Simulation summary

Task: estimate the WC result for Pd6Ag2B (Fm-3m).
Answer: near-Fermi-level density of states (DOS, window half-width ≈ 0.2 eV) 0.475 states/eV per atom

Q: What does SCAN give for L10 NbIr (-1% uniaxial strain along [001])?
A: The near-Fermi-level density of states (DOS, window half-width ≈ 0.2 eV) is 0.750 states/eV per atom and the mean Fermi speed is 6.449 10⁵ m/s.

Q: What does DFT (LDA) give for monoclinic TiPtGe (No. 11) (on the lattice of VPtGe)?
A: The near-Fermi-level density of states (DOS, window half-width ≈ 0.2 eV) is 0.608 states/eV per atom.

Q: What does DFT (r2SCAN) give for tetragonal Cd5Li4 (No. 139) (remark: doubtful)?
A: The near-Fermi-level density of states (DOS, window half-width ≈ 0.2 eV) is 0.280 states/eV per atom.

Task: estimate the DFT (LDA) result for Y2CoIr2Ni (C2/m).
Answer: near-Fermi-level density of states (DOS, window half-width ≈ 0.2 eV) 0.938 states/eV per atom

Q: What does DFT (PBEsol) give for cubic La (No. 229)?
A: The near-Fermi-level density of states (DOS, window half-width ≈ 0.2 eV) is 2.883 states/eV per atom and the mean Fermi speed is 2.968 10⁵ m/s.

Q: What does PBEsol+SOC give for tetragonal EuNiSnGe2 (No. 107) (on the lattice of CaNiSnGe2)?
A: The near-Fermi-level density of states (DOS, window half-width ≈ 0.2 eV) is 0.751 states/eV per atom, the largest atomic spin magnetic moment is 6.482 μB and the largest absolute orbital contribution to an atom's magnetic moment is 0.316 μB.

Task: estimate the BEEF-vdW result for Ta3Co2Cu (P4/mmm).
Answer: near-Fermi-level density of states (DOS, window half-width ≈ 0.2 eV) 1.060 states/eV per atom

Q: What does DFT (PBEsol) give for tetragonal MgCoPt2B (No. 123) (on the lattice of MgCoNi2B) (remark: doubtful: the average over energy may be far from the value at the Fermi level itself, and can even change the other way)?
A: The near-Fermi-level density of states (DOS, window half-width ≈ 0.2 eV) is 0.209 states/eV per atom.

Task: estimate the DFT (r2SCAN) result for tetragonal CrRuPd6 (No. 123).
Answer: near-Fermi-level density of states (DOS, window half-width ≈ 0.2 eV) 1.082 states/eV per atom, spin polarisation near the Fermi level 26.41 % and largest atomic spin magnetic moment 3.494 μB

Task: estimate the hybrid DFT (HSE06) result for tetragonal ordered InP0.5Sb0.5 (No. 115) (at 4.5 GPa).
Answer: near-Fermi-level density of states (DOS, window half-width ≈ 0.2 eV) 0.328 states/eV per atom and mean Fermi speed 11.51 10⁵ m/s

Task: estimate the HSE12s+SOC result for orthorhombic CaAu5Si2 (No. 71) (-1% uniaxial strain along [010]).
Answer: near-Fermi-level density of states (DOS, window half-width ≈ 0.2 eV) 0.264 states/eV per atom

Q: What does optB88-vdW give for monoclinic La2OsRu2Ni (No. 12)?
A: The near-Fermi-level density of states (DOS, window half-width ≈ 0.2 eV) is 0.705 states/eV per atom.

Task: estimate the DFT (LDA) result for tetragonal YSi2.
Answer: near-Fermi-level density of states (DOS, window half-width ≈ 0.2 eV) 0.437 states/eV per atom

Task: estimate the LAK result for tetragonal Ag2CuRu2 (No. 139).
Answer: near-Fermi-level density of states (DOS, window half-width ≈ 0.2 eV) 0.694 states/eV per atom

Task: estimate the DFT (PBEsol) result for tetragonal Ca2LiGa3Al4 (No. 115).
Answer: near-Fermi-level density of states (DOS, window half-width ≈ 0.2 eV) 0.229 states/eV per atom, G_VRH 39.85 GPa, modulus of elasticity (Hill average) 96.98 GPa, elastic modulus C11 99.71 GPa, elastic modulus C12 35.76 GPa and elastic modulus C13 29.39 GPa

Q: What does DFT (r2SCAN) give for monoclinic Mg2TlAl2 (No. 10) (remark: doubtful)?
A: The near-Fermi-level density of states (DOS, window half-width ≈ 0.2 eV) is 0.325 states/eV per atom.

Task: estimate the WC result for cubic TaPt3 (No. 221) (+2% biaxial strain in the (110) plane, other dimensions held).
Answer: near-Fermi-level density of states (DOS, window half-width ≈ 0.2 eV) 1.332 states/eV per atom, mean Fermi speed 2.415 10⁵ m/s, strain energy per atom 23.66 meV per atom and mean biaxial stress (tension positive) 11.27 GPa

Task: estimate the mBEEF result for rhombohedral Mg4Au3In (No. 166).
Answer: near-Fermi-level density of states (DOS, window half-width ≈ 0.2 eV) 0.257 states/eV per atom

Q: What does DFT (LDA) give for trigonal Co7Au2 (No. 162)?
A: The near-Fermi-level density of states (DOS, window half-width ≈ 0.2 eV) is 0.973 states/eV per atom, the spin polarisation near the Fermi level is -67.44 % and the largest atomic spin magnetic moment is 1.643 μB.

Q: What does N12 give for orthorhombic Sr4ZnSi3 (No. 25)?
A: The near-Fermi-level density of states (DOS, window half-width ≈ 0.2 eV) is 0.474 states/eV per atom.

Task: estimate the DFT (r2SCAN) result for tetragonal Mg2Sc2Li (No. 139) (+3% biaxial strain in the (100) plane, other dimensions held) (remark: doubtful: the average over energy may be far from the value at the Fermi level itself, and can even change the other way).
Answer: near-Fermi-level density of states (DOS, window half-width ≈ 0.2 eV) 0.938 states/eV per atom

Task: estimate the TM result for CdSb2 (P-3m1).
Answer: near-Fermi-level density of states (DOS, window half-width ≈ 0.2 eV) 0.404 states/eV per atom and mean Fermi speed 9.021 10⁵ m/s

Q: What does mTASK give for C40 TaSi2 (No. 181)?
A: The near-Fermi-level density of states (DOS, window half-width ≈ 0.2 eV) is 0.303 states/eV per atom.